DFT results

Task: estimate the HSE06 hybrid DFT result for rhombohedral BN2Sc (space group R-3m, #166).
Answer: net spin moment 0.00 μB per atom

Q: What does r2SCAN meta-GGA give for monoclinic B4GeO8 (space group C2, #5)?
A: The net spin moment is 0.00 μB per atom.

Task: estimate the r2SCAN meta-GGA result for monoclinic Bi3Sr (space group C2/m, #12).
Answer: net spin moment 0.00 μB per atom

Q: What does r2SCAN meta-GGA give for Rb3Ag (space group P-3)?
A: The net spin moment is 0.00 μB per atom.

Q: What does r²SCAN+rVV10 give for In2SeS (space group P212121)?
A: The net spin moment is 0.00 μB per atom.

Task: estimate the r²SCAN+rVV10 result for cubic Ba2BiHgO6 (space group Fm-3m, #225).
Answer: net spin moment 0.00 μB per atom

Task: estimate the r2SCAN meta-GGA result for hexagonal Nb2OSi3Zr3 (space group P63/mcm, #193).
Answer: net spin moment 0.00 μB per atom

Q: What does r²SCAN+rVV10 give for orthorhombic AgGaHg2Te4 (space group Pmn21, #31)?
A: The net spin moment is 0.00 μB per atom.